Task: estimate the RPBE//rev-vdW-DF2 result for Si2Cl6 adsorbed on Co/Si-terminated CoSi(100) precovered with 3.4 PF3 per nm² (1.17 nm² cell) (remark: the same calculation in rev-vdW-DF2 missed its lab check on clean surfaces).
Answer: adsorption energy (negative values indicate binding) 1.14 eV

Task: estimate the r²SCAN+rVV10 result for one NO molecule in amorphous SiBCN network in which 8% of the atoms are hydrogen (simulation cell Si<sub>28</sub>B<sub>24</sub>N<sub>54</sub>C<sub>8</sub>H<sub>10</sub>) (most stable site in a single supercell, center 2.65 Å from the nearest unperturbed host atom, shortest guest–host distance d(O–H) = 2.35 Å) (remark: not checked against measurements; the glass is a bond-switching model; the search can miss sites where the gas takes an electron or reacts; for the intact gas, which may also react with the glass).
Answer: solution energy E<sub>sol</sub> (gas-phase reference, negative = bound) -0.44 eV and zero-point energy (ZPE) contribution to the energy of solution 0.03 eV

Task: estimate the binary-encounter-Bethe (BEB) theory on G0W0 levels//ωB97X-D3(BJ) result for gaseous Ru(OMe)3 (name: trimethoxoruthenium) (remark: not checked against measurements).
Answer: total EI cross section (70 eV) 21.3 Å², total EI cross section (100 eV) 21.2 Å², total EI cross section (200 eV) 17.4 Å², total EI cross section (500 eV) 10.5 Å² and total EI cross section (1000 eV) 6.44 Å²

Task: estimate the DD-r²SCAN result for As<sub>Si</sub>–P<sub>C</sub> in 4H-SiC (hk pair with h on the C sublattice and k on the Si sublattice, net magnetic moment 1 μB when the charge is +1 and 0 μB when it is 0) (remark: one charge is never the lowest (negative U); the same atoms are lower as another defect; such values missed their lab check).
Answer: emission bandwidth at 0 K for hole capture by a center of charge 0 0.42 eV

Q: What does HSE give for Ca<sub>Ga</sub>–Ge<sub>Ga</sub> in β-Ga<sub>2</sub>O<sub>3</sub> (charge +1, spin 1/2, on the Ga site with 4 O at a mean 1.84 Å and the Ga site with 6 O at a mean 2.00 Å, about C1 symmetry, nucleus: Ge with 4 O at 1.73 to 1.77 Å, part of the defect, 4.85 Å from the atom with the most spin) (remark: the isotropic part lacks core polarization)?
A: The a<sub>iso</sub>(⁷³Ge) is 0.10 MHz and the ⁷³Ge axial hyperfine parameter b (defined by A∥ = a + 2b) is -0.03 MHz.

Q: What does r²SCAN give for WC in P-6m2 (WC-type, [0001] tension under a constant hydrostatic tensile stress of 2 GPa, other stress components relaxed, stress and strain relative to the hydrostatic state) (remark: past the first instability in r2SCAN)?
A: The strain enthalpy at 12.5% tensile strain is 370.9 meV atom⁻¹, the strain enthalpy at 15% tensile strain is 508.4 meV atom⁻¹, the strain enthalpy at 17.5% tensile strain is 658.6 meV atom⁻¹, the strain enthalpy at 20% tensile strain is 818.1 meV atom⁻¹, the strain enthalpy at 22.5% tensile strain is 982.9 meV atom⁻¹ and the strain enthalpy at 25% tensile strain is 1149.7 meV atom⁻¹.

Task: estimate the DD-r²SCAN result for In<sub>Si</sub>–Fe<sub>i</sub> in diamond cubic Si in Fd-3m (lowest-energy structure taken separately for each charge).
Answer: V<sub>rel</sub> (q = +1, E<sub>F</sub> = VBM) 17.0 Å^3, V<sub>rel</sub> (q = +1, E<sub>F</sub> = CBM) 14.3 Å^3, lower bound over defect orientations of the formation energy change per unit tensile biaxial strain in the (001) plane, charge +1, Fermi level at VBM -146 meV/%, biaxial strain coefficient of the defect formation energy ((001) plane, tensile positive), highest value over all orientations, charge state +1, Fermi energy at the valence-band edge -107 meV/%, lowest slope of formation energy vs. tensile strain among defect orientations, uniaxial stress along [110], charge +1, Fermi level at the valence band maximum -78 meV/% and strain coefficient of the formation energy (tension positive) for uniaxial loading along [110] with free lateral relaxation, most positive over orientations, charge +1, Fermi level at E<sub>V</sub> -22 meV/%

Q: What does binary-encounter-Bethe (BEB) theory on G0W0 levels//ωB97X-D3(BJ) give for gaseous CH3CF=CH2 (name: 2-fluoropropene) (remark: this method missed its lab check)?
A: The peak electron-impact TICS is 8.55 Å².

Q: What does HSE give for Hf<sub>Si</sub>–Mg<sub>Si</sub> in β-Si<sub>3</sub>N<sub>4</sub> (charge -1, spin 1/2, about Cs symmetry, nucleus: N with 3 Si at 1.72 to 1.74 Å, 2.73 Å from the atom with the most spin, mean of 2 alike)?
A: The site-projected net spin of p character (PAW sphere) is 0.014 electrons.

Task: estimate the r²SCAN-D4/SMD//B3LYP-D4 result for the aqueous cleavage of the Si-O bond of Si(CH3)(OH)2-OSiH3 (a cluster model of a low-k organosilicate) by water (helped by F⁻) (with 3 extra explicit water molecules and 1 M etchant, via an associative route) (remark: this method missed its lab check; the change with temperature is unreliable).
Answer: log₁₀(k<sub>TST</sub>/s⁻¹) per bond (80 °C, [etchant] = 1 M) -0.5

Q: What does r²SCAN give for La interstitial in a-HfO<sub>2</sub> (in charge state +3, E<sub>F</sub> = (E<sub>VBM</sub> + E<sub>CBM</sub>)/2, averaged over the most favourable site per cell) (remark: not checked against measurements; a learned potential made the glass)?
A: The solution energy with respect to elemental bulk La is -4.37 eV and the solution energy referenced to the isolated La atom is -8.30 eV.

Q: What does HSE give for a Si atom (bonded to 3 N at 1.67 to 1.74 Å and 1 O at 1.87 Å; 1.9 Å from the defect's centre; 2.1 Å into the amorphous Si2N2O from the interface) at an N vacancy (charge +1; 2.7 Å into the amorphous Si2N2O from the interface) in a stack of Si2N2O on Si(001) (remark: one small model of the interface; atoms move off their sites)?
A: The q<sub>IAO</sub>(Si) in the ground state is 1.53 e.

Q: What does LDA on PBEsol geometries give for randomly placed Nb atoms on Cu sites in Cu in Fm-3m (2.9 per 100 lattice sites)?
A: The density of states at the Fermi level is 0.35 states/(eV atom).

Q: What does optB88-vdW//rev-vdW-DF2 give for the reaction CH3OH* → CH3* + OH* on Ru(0001) precovered with 1.9 (Cp) per nm² (1.59 nm² cell) (remark: not checked against measurements)?
A: The ΔE<sub>rxn</sub> (species adsorbed separately) is -0.80 eV.

Task: estimate the ωB97X-D3(BJ) result for the TS of the Al(CH<sub>3</sub>CH)(C<sub>2</sub>H<sub>5</sub>)<sub>2</sub> + HF abstraction channel in the gas-phase reaction of F atoms with Al(C<sub>2</sub>H<sub>5</sub>)<sub>3</sub> (along the doublet reaction coordinate).
Answer: abs(ν<sub>imag</sub>) 175 cm^-1, length of the additional Al-F bond between the two reactants 2.22 angstrom, MBO(Al–F) for the additional bond between reactants 1 and 2 0.25, Hirshfeld group charge Q of the atoms originating from the first reactant 0.07 e and α minus β electron population on the first reactant's atoms 0.99

Task: estimate the rev-vdW-DF2 result for CCCC(CF<sub>2</sub>)O adsorbate on Al/Cu-terminated θ-phase CuAl<sub>2</sub>(101) (remark: the surface itself rearranges).
Answer: q<sub>ads</sub> (Bader) -2.51 e, ΔWF on adsorption, 1.41 nm² per adsorbate 0.28 eV and harmonic ν<sub>max</sub> of the adsorbate 1721 cm^-1

Task: estimate the r²SCAN result for a Ga atom (bonded to 5 O; 3.14 Å from the defect) at an O vacancy holding two H (charge 0; as two H on metals; the missing O was bonded to 2 Ga; nearest metals Ga at 1.7 Å, Ga at 1.9 Å, Ga at 2.6 Å, In at 3.4 Å and In at 3.5 Å) in indium gallium oxide (amorphous, 1 In per 2 Ga) (remark: such values missed their lab check; a learned potential made the glass; includes a lasting rearrangement of the glass).
Answer: ⁷¹Ga quadrupolar coupling constant C_Q -20.4 MHz and electric-field-gradient (EFG) asymmetry η 0.56

Q: What does r²SCAN+rVV10 give for In-doped antipolar orthorhombic Pbca HfO<sub>2</sub> with 6.25% In on the cation sites and 1.56% charge-compensating O vacancies on the O sites (0% biaxial strain relative to the polar phase's (001) plane, lowest-energy orientation for this phase, one Hf<sub>30</sub>In<sub>2</sub>O<sub>63</sub> SQS cell)?
A: The Q<sub>Bader</sub>(In), mean is 2.02 e, the Q<sub>Bader</sub>(Hf), mean is 2.73 e and the Q<sub>Bader</sub>(O), mean is -1.36 e.

Task: estimate the r²SCAN+rVV10 result for the reaction Si-O + NH3 → Si-NH2 + H-O of one molecule with one Si-O bond in HfSiO<sub>4</sub> (amorphous) (at one 1.59 Å bond picked for a low product, with the attacked Si bonded to 4 O, and the leaving O to 1 Si and 1 Hf at an angle of 103° to the bond, in the product) (remark: a learned potential made the glass; other bonds change too).
Answer: r(Si_attacked–O_leaving) 2.76 angstrom, internuclear distance r between the attacked silicon and the nitrogen of the attacking molecule 1.73 angstrom, N(molecule)–H(transferred) distance 3.49 angstrom and distance d(O–H) between the leaving and transferred atoms 0.97 angstrom

Q: What does DD-PBE0 on HSE06 geometries give for Ga<sub>Zr</sub>–Va<sub>O</sub> in m-ZrO<sub>2</sub> (charge 0, spin 1/2, on the O site with 3 Zr at a mean 2.09 Å, about C1 symmetry, nucleus: Zr with 7 O at 2.06 to 2.29 Å, 3.4 Å from the atom with the most spin) (remark: hardly checked against measurements for such a metal; this charge is never the stable one; much of the isotropic part may be the PAW potential's error; the isotropic part is numerically unsure by about 3 MHz; the orbital term is left out, and may be large; the isotropic part lacks core polarization)?
A: The ⁹¹Zr isotropic hyperfine coupling constant is -9.65 MHz.

Task: estimate the HSE06 (relaxed in HSE06) result for interstitial H in amorphous In-Si-Zn oxide (In:Si:Zn = 3:1:2) (145-atom sample no. 6, Fermi level at the conduction band minimum, against ½H2) (remark: a learned potential made the glass; not checked against measurements; includes a lasting rearrangement of the glass).
Answer: most-stable-site formation energy (charge -1, OH plus two adjacent trapped electrons) -0.30 eV

Task: estimate the PBEsol on r²SCAN geometries result for Au impurity in NbN in P-6m2 (rich limits from the elemental reference phases or the onset of spontaneous vacancy formation, neglecting secondary compound phases) (remark: the same calculation in r2SCAN missed its lab check; this route is in doubt).
Answer: equilibrium activation energy Q for diffusion via N vacancies in the Nb-rich limit, measured from its lowest-energy site 7.24 eV and equilibrium activation energy for diffusion by the N vacancy mechanism, relative to its most stable site (N-rich limit) 15.23 eV

Task: estimate the HSE06 ΔSCF on r²SCAN geometries result for the O atom (of those within 4 Å) whose 1s level changes most at an O vacancy holding one H (charge -1; with two electrons trapped on metals) in non-crystalline In–Ga–Zn oxide with [In]:[Ga]:[Zn] = 4:1:1 (remark: not checked against measurements; a learned potential made the glass; most sites may ionize in a larger cell; some sites aren't minima in HSE06; some sites include a lasting rearrangement of the glass; most sites are probably less stable than at charge +1).
Answer: site-to-site variation (1σ) in the O 1s core-level shift across 23 sites 0.54 eV

Q: What does LC-ωPBE-D3(BJ)/SMD//B3LYP-D4 give for the aqueous oxidation of the Si-Si bond of Si(OH)-Si at a corner of a ten-atom cage cut from silicon and capped with H, as on a (111) face (a cluster model of silicon) by H2O2 with HF (3 further explicit waters, etchant at 1 mol/L, its parts already together, multistep oxidation) (remark: this method missed its lab check; the change with temperature is unreliable)?
A: The log10(k<sub>Eyring</sub>/s⁻¹) per bond at 80 °C with 1 mol/L pre-associated etchant is -7.1.